compound, symmetry, functional, net magnetic moment [μB per atom]
Rb2TlRuF6, #225, PBEsol, 0.10